DFT results

With rev-vdW-DF2, we obtain for monoclinic NbWAsP3 (No. 8) a D(E) averaged from about 0.2 eV below to about 0.2 eV above EF of 0.435 states/eV per atom.

With LAK, we obtain for tetragonal HfVN2 (No. 123) (at the lattice parameters of HfNbN2) a D(E) averaged from about 0.2 eV below to about 0.2 eV above EF of 0.327 states/eV per atom, a mean Fermi velocity ⟨vF⟩ of 4.537 10⁵ m/s, a near-EF spin polarization of 47.46 % and a max. atomic spin moment ms of 1.986 Bohr magnetons.

With vdW-DF-cx, we obtain for cubic RuSi2 (No. 225) (at the lattice parameters of NiSi2) a D(E) averaged from about 0.2 eV below to about 0.2 eV above EF of 0.639 states/eV per atom and a mean Fermi velocity ⟨vF⟩ of 6.174 10⁵ m/s.

With DFT-PBEsol, we obtain for Ta3V (P2/m) (-1.6% biaxial strain in the (001) plane) a D(E) averaged from about 0.2 eV below to about 0.2 eV above EF of 1.444 states/eV per atom, a strain energy of 7.004 meV/atom and an average in-plane stress (tensile positive) of -4.445 GPa.

Calculations on trigonal NiZnSn2 (No. 164) (at p = 2.5 GPa) with DFT-r2SCAN yield a D(E) averaged from about 0.2 eV below to about 0.2 eV above EF of 0.362 states/eV per atom and a mean Fermi velocity ⟨vF⟩ of 9.353 10⁵ m/s.

Calculations on antifluorite Mg2Sn (Fm-3m) (at 1 GPa) with DFT-PBE yield a D(E) averaged from about 0.2 eV below to about 0.2 eV above EF of 0.083 states/eV per atom.

Calculations on PbCrO3 (Pm-3m) with PBEsol+U (remark: not the ground state) yield a D(E) averaged from about 0.2 eV below to about 0.2 eV above EF of 0.427 states/eV per atom, a near-EF spin polarization of 93.70 %, a Voigt–Reuss–Hill shear modulus of 57.36 GPa, an isotropic Young's modulus in the Voigt–Reuss–Hill (VRH) scheme of 155.9 GPa, a c11 of 220.9 GPa and a c12 of 166.4 GPa.

With DFT (LDA), we obtain for monoclinic GaVS2Se2 (No. 6) a D(E) averaged from about 0.2 eV below to about 0.2 eV above EF of 0.515 states/eV per atom and a max. atomic spin moment ms of 0.000 Bohr magnetons.

With DFT (LDA), we obtain for face-centered cubic Au a D(E) averaged from about 0.2 eV below to about 0.2 eV above EF of 0.297 states/eV per atom and a mean Fermi velocity ⟨vF⟩ of 13.03 10⁵ m/s.

Calculations on rhombohedral TiTaCV (No. 160) with DFT (LDA) yield a D(E) averaged from about 0.2 eV below to about 0.2 eV above EF of 1.038 states/eV per atom and a mean Fermi velocity ⟨vF⟩ of 2.597 10⁵ m/s.

With PBE+SOC, we obtain for orthorhombic Al4N3As (No. 38) a D(E) averaged from about 0.2 eV below to about 0.2 eV above EF of 0.098 states/eV per atom.

With DFT-PBEsol, we obtain for rhombohedral Co3Pd (No. 166) (-3% equibiaxial strain in (0001), other strain components zero) a D(E) averaged from about 0.2 eV below to about 0.2 eV above EF of 1.044 states/eV per atom, a mean Fermi velocity ⟨vF⟩ of 3.230 10⁵ m/s, a near-EF spin polarization of -68.34 %, a max. atomic spin moment ms of 1.685 Bohr magnetons, a strain energy of 40.84 meV/atom and an average in-plane stress (tensile positive) of -20.36 GPa.

Calculations on Sr2TiRuO6 (P4/mmm) with DFT-r2SCAN yield a D(E) averaged from about 0.2 eV below to about 0.2 eV above EF of 0.127 states/eV per atom, a near-EF spin polarization of -89.81 % and a max. atomic spin moment ms of 1.114 Bohr magnetons.

With DFT-PBEsol, we obtain for monoclinic MnNiB2P2 (No. 6) a D(E) averaged from about 0.2 eV below to about 0.2 eV above EF of 0.395 states/eV per atom, a near-EF spin polarization of -7.24 % and a max. atomic spin moment ms of 1.518 Bohr magnetons.

Calculations on orthorhombic TiZr2TaSi4 (No. 47) with DFT-r2SCAN yield a D(E) averaged from about 0.2 eV below to about 0.2 eV above EF of 0.455 states/eV per atom.

With LDA (VWN), we obtain for tetragonal Co2NiSi6 (No. 139) a D(E) averaged from about 0.2 eV below to about 0.2 eV above EF of 0.245 states/eV per atom.

With DFT-PBE, we obtain for cubic Ni2AlGe (No. 225) (at the lattice parameters of Ni2MnGe) a D(E) averaged from about 0.2 eV below to about 0.2 eV above EF of 0.335 states/eV per atom, a mean Fermi velocity ⟨vF⟩ of 7.232 10⁵ m/s and a max. atomic spin moment ms of 0.000 Bohr magnetons.

With AM05, we obtain for rhombohedral ordered In0.5Al0.5P0.5Sb0.5 (No. 160) a D(E) averaged from about 0.2 eV below to about 0.2 eV above EF of 0.059 states/eV per atom.

With DFT-PBEsol, we obtain for tetragonal AgAuSn (No. 139) a D(E) averaged from about 0.2 eV below to about 0.2 eV above EF of 0.349 states/eV per atom, a Voigt–Reuss–Hill shear modulus of 24.77 GPa, an isotropic Young's modulus in the Voigt–Reuss–Hill (VRH) scheme of 68.61 GPa, a c11 of 117.8 GPa, a c12 of 94.10 GPa and a c13 of 84.79 GPa.

Calculations on SnSi3C2Ge2 (Pmm2) (+0.8% biaxial strain in the (001) plane) with rSCAN yield a D(E) averaged from about 0.2 eV below to about 0.2 eV above EF of 0.252 states/eV per atom.

With DFT-PBEsol, we obtain for L10 NiZn (No. 123) (-1% strain applied along the [110] axis) a D(E) averaged from about 0.2 eV below to about 0.2 eV above EF of 0.322 states/eV per atom.

With DFT (LDA), we obtain for trigonal TiTaTe4 (No. 164) (-4.5% strain applied along the [11-20] axis) a D(E) averaged from about 0.2 eV below to about 0.2 eV above EF of 0.622 states/eV per atom, a strain energy of 16.45 meV/atom and an applied uniaxial stress (σ > 0 for tension) of -4.435 GPa.

With DFT (LDA), we obtain for cubic Ni4Ti3Al (No. 229) a D(E) averaged from about 0.2 eV below to about 0.2 eV above EF of 1.185 states/eV per atom.

Calculations on AsAlNSb (R3m) (on the lattice of InAlNSb) with DFT-PBEsol yield a D(E) averaged from about 0.2 eV below to about 0.2 eV above EF of 0.442 states/eV per atom, a mean Fermi velocity ⟨vF⟩ of 6.417 10⁵ m/s, a direction-averaged ωp of 4.978 eV, a Drude plasma frequency for light polarized in the basal plane of 4.853 eV, a c-axis Drude plasma frequency of 5.219 eV and a directionally averaged resistivity–mean free path product of 14.11 10⁻¹⁶ Ω m².

With DFT-r2SCAN, we obtain for hexagonal VTaSe4 (No. 187) (-3% equibiaxial strain in (0001), other strain components zero) a D(E) averaged from about 0.2 eV below to about 0.2 eV above EF of 0.440 states/eV per atom, a near-EF spin polarization of -0.01 % and a max. atomic spin moment ms of 1.082 Bohr magnetons.

With vdW-DF-cx, we obtain for D022 TaAl3 a D(E) averaged from about 0.2 eV below to about 0.2 eV above EF of 0.156 states/eV per atom and a mean Fermi velocity ⟨vF⟩ of 3.417 10⁵ m/s.

With DFT (LDA), we obtain for hexagonal NbTiS4 (No. 187) (shear strain of +3.38% between the [11-20] and [1-100] directions) a D(E) averaged from about 0.2 eV below to about 0.2 eV above EF of 0.563 states/eV per atom, a strain energy of 3.978 meV/atom and a shear stress σs of 2.069 GPa.

With DFT (LDA), we obtain for trigonal TaWMoP3 (No. 156) (+4.5% strain along the [0001] axis, no transverse cell relaxation) (remark: doubtful: the k-mesh, or the interpolation on it, may be too coarse) a D(E) averaged from about 0.2 eV below to about 0.2 eV above EF of 0.454 states/eV per atom.

Calculations on HfZrNb3CN4 (Imm2) (-3% biaxial strain in the (001) plane) with r2SCAN+rVV10 yield a D(E) averaged from about 0.2 eV below to about 0.2 eV above EF of 0.343 states/eV per atom.

Calculations on tetragonal CaRuO3 (No. 140) with AM05 yield a D(E) averaged from about 0.2 eV below to about 0.2 eV above EF of 0.793 states/eV per atom, a near-EF spin polarization of -4.47 % and a max. atomic spin moment ms of 0.042 Bohr magnetons.

With DFT (LDA), we obtain for orthorhombic TiWAl4 (No. 22) a D(E) averaged from about 0.2 eV below to about 0.2 eV above EF of 1.085 states/eV per atom and a max. atomic spin moment ms of 0.001 Bohr magnetons.

With DFT-PBEsol, we obtain for hexagonal EuTl2 (No. 194) (remark: doubtful) a D(E) averaged from about 0.2 eV below to about 0.2 eV above EF of 0.714 states/eV per atom and a near-EF spin polarization of 71.43 %.